Simulation summary

formula, space group, functional, result
Na3In3RhO8, R-3m, HSE, highest Rh on-site moment magnitude within atom-centered spheres 0.65 μB
FeNi, "I4₁/amd, No. 141", r²SCAN, 3d-projected electron count per Fe site in the occupied bands 6.7; EF-referenced center of mass of the occupied Fe 3d partial DOS -3.29 eV; 3d-projected electron count per Ni site in the occupied bands 8.8; EF-referenced center of mass of the occupied Ni 3d partial DOS -2.58 eV
Li₃Fe₃O₈, "C2/m, No. 12", r²SCAN+U, magnetization 0.94 T
RbLiOsBr6, P312, r²SCAN+rVV10, principal EFG component Vzz at the Rb site -2.95 ×10²¹ V/m²; ηQ(Rb) 0.00; unsigned quadrupole coupling constant (QCC) of Rb 9.52 MHz; highest nuclear quadrupole resonance frequency of rubidium 4.76 MHz; principal EFG component Vzz at the Li site 0.016 ×10²¹ V/m²; ηQ(Li) 0.00
CaYMn₂O₆, "Pmn2₁, No. 31", r²SCAN+U, bulk modulus 187 GPa
KTcBr₆Cl, "P1, No. 1", r²SCAN+rVV10, effective mass of electrons 13.00 mₑ
12L-perovskite Ba₄CeIr₃O₁₂, -, r²SCAN, net magnetization 0.0 μB/atom
MgZrIr, "Pnma, No. 62", r²SCAN, Mg–Ir nearest-neighbor distance 2.66 Å; Zr–Ir nearest-neighbor distance 2.69 Å
La₉Al₃N₂, "P3̄m1, No. 164", r²SCAN, 5d-projected electron count per La site in the occupied bands 2.0; EF-referenced center of mass of the occupied La 5d partial DOS -1.60 eV; 4f-projected electron count per La site in the occupied bands 0.1; EF-referenced center of mass of the occupied La 4f partial DOS -1.73 eV; 3p-projected electron count per Al site in the occupied bands 2.2; EF-referenced center of mass of the occupied Al 3p partial DOS -1.22 eV
LaAg₂Zn₅, "Immm, No. 71", r²SCAN, average Bader volume of La 23.5 Å^3; average Bader volume of Ag 21.8 Å^3; average Bader volume of Zn 16.6 Å^3
V₆Ga₂N, "I4/mmm, No. 139", r²SCAN, DOS at EF 0.59 per eV per atom
C12H11NO2S, P-1, r²SCAN+rVV10, bandgap pressure coefficient αP -245 meV/GPa; calculated ∂Eg/∂(ln V) 2.15 eV; calculated direct-gap volume deformation potential aV 2.04 eV; bulk modulus (K) 8.7 GPa
Ca₂Pd₂Cu₄P₅, "I4/mmm, No. 139", r²SCAN, elastic modulus c11 194 GPa; elastic modulus c12 57.4 GPa; elastic modulus c13 83.6 GPa; elastic modulus c33 193 GPa; elastic modulus c44 64.1 GPa; elastic modulus c66 39.4 GPa
Mg₈Pd₂Al, "C2/m, No. 12", r²SCAN, (ρλ)_max (worst transport axis) 17.3 ×10⁻¹⁶ Ω m²
CaPdZn, "P6̄2m, No. 189", r²SCAN, imaginary part of the interband dielectric function at 0.5 eV 70; imaginary part of the interband dielectric function at 0.75 eV 53; imaginary part of the interband dielectric function at 1 eV 37; imaginary part of the interband dielectric function at 1.25 eV 40; imaginary part of the interband dielectric function at 1.5 eV 24; imaginary part of the interband dielectric function at 2 eV 9.4
Co4PdPt5, P4/mmm, r²SCAN, atomic volume 14 Å³ per atom
Os₃H₂C₈O₈S₂, "C2/c, No. 15", r²SCAN+rVV10, E_form -0.7 eV/atom
CuPt₂Se₄, "Fd3̄m, No. 227", r²SCAN, atomic volume 21 Å³ per atom
Rb₄U₃NbO₁₂, "Im3̄m, No. 229", r²SCAN+U, atomic volume 16 Å³ per atom
Pr₂SmN₃, "P3̄m1, No. 164", r²SCAN shifted to the HSE06 gap, no(589 nm) 2.68; refractive index at 589 nm for light polarized along c 2.67
Na₃UV₂S₆, "C2/m, No. 12", r²SCAN, calculated VBM–CBM gap 0.6 eV
Ca₃PuO₆, "R3̄, No. 148", r²SCAN, atomic volume 15 Å³ per atom
LaNbGe, "P4/nmm, No. 129", r²SCAN, "absorption cross section per particle volume (C_abs/V) for a small sphere immersed in water, 400 to 700 nm 12 μm²/μm³; absorption cross section per particle volume (C_abs/V) for a small sphere immersed in water, 700 to 1350 nm 4.6 μm²/μm³"
CuMnPa2O8, P1, r²SCAN, absolute value of the spin moment μS at the Cu site (SOC included) 0.66 μB; absolute value of the spin moment μS at the Mn site (SOC included) 2.51 μB